Simulation summary

Compound; Symmetry; Method; Result
AlScCO; P6_3mc, No. 186; r2SCAN; net magnetic moment μ 0.0 μB per atom
Mn5LiO8; C2/m, No. 12; r2SCAN+U; density ρ 4.62 g/cm3
Ag7F5; P-1; HSE06; formation energy per atom -0.9 eV per atom
Co4TaP2; P4_2/mnm, No. 136; r2SCAN; volume 11 Å3/atom